Calculations on Ti4HgPbC2 [P-6m2] (-1% biaxial strain in the (11-20) plane) with PBEsol yield a strain normal to the (11-20) plane of 0.551 %.